Calculations on O at an interstitial site in a stack of orthorhombic Hf₀.₅Zr₀.₅O₂ between two W(001) contacts (located in the electrode at a distance of 2.9 Å from interface #1, areal concentration 7.5×10¹³ cm⁻²) with r2SCAN (remark: one site in one model) yield a length of the O atom's shortest bond, to W of 1.98 Å and a Bader charge of the O atom of -1.33 e.
Calculations on Sn migration by the interstitial mechanism in β-Ga2O3 (C2/m) (path: the lowest for long-range travel along one line, charge +2) with r2SCAN (remark: not checked against measurements) yield a migration barrier of 1.17 eV.
Calculations on Si substituting for Ni at the coincidence interface of NiAl(110) with bcc Ta(110) (one solute atom per 0.70 nm², matched at 2:3 surface cells, rotated by 0°, Ta strained by 0.1% and 0.1%) with RPBE (remark: the same calculation in r2SCAN missed its lab check; an idealized interface, with no sites tried inside the Ta; a lower, rearranged form isn't counted; the conductor would break within itself first) yield a Rice-Wang change in the work of separation per solute atom (negative if embrittling) (solute on the NiAl fracture surface) of 0.01 eV.
With LAK + Boltzmann transport with a constant relaxation time, we obtain for LuRuB₄ (Pbam, no. 55) (r²SCAN geometry, c < a < b setting) (remark: the same calculation in r2SCAN missed its lab check on Hall coefficients for a constant mean free path) an ordinary weak-field Hall coefficient at 295 K (negative if electron-like) (field along a) of -3.70 ×10⁻¹⁰ m³/C, an ordinary weak-field Hall coefficient at 295 K (negative if electron-like) (field along b) of -5.18 ×10⁻¹⁰ m³/C, an ordinary weak-field Hall coefficient at 295 K (negative if electron-like) (field along c) of -9.77 ×10⁻¹⁰ m³/C and an ordinary weak-field Hall coefficient at 295 K (negative if electron-like) (averaged over directions) of -6.22 ×10⁻¹⁰ m³/C.
With r²SCAN-D4//ωB97X-D3(BJ), we obtain for gaseous CHCl=CHCl (name: (Z)-1,2-dichloroethylene) (remark: not checked against measurements) an adiabatic electron affinity (the anion is much stretched) of 0.32 eV and an anion vertical detachment energy (the anion is much stretched) of 2.72 eV.
Calculations on a free-standing (011) film of 8 cation layers cut from polar orthorhombic (Pca21) ZrO2 (polar axis c, with 5 H2O taken up on each face per 38 Å² cell) with LDA on r²SCAN+rVV10 geometries (remark: the same calculation in r2SCAN+rVV10 missed its lab check; includes the effect of the field from its faces' net charge; rough, as the bare film leaves this phase) yield an energy change from the bare film (per H2O taken up, negative if favorable) of -1.299 eV.
Calculations on cleavage of the HfCl₃–SiH₃ bond in gas-phase Hf(SiH₃)Cl₃ with ωB97M-V//ωB97X-D3(BJ) (remark: not checked against measurements) yield a bond dissociation energy at 0 K of 2.67 eV.
Calculations on the gas-phase dissociative electron attachment e⁻ + BMe2(NHtBu) → BMe(NHtBu) + CH3⁻ with r²SCAN-D4//ωB97X-D3(BJ) (remark: not checked against measurements) yield a thermochemical threshold energy at 0 K of 4.04 eV.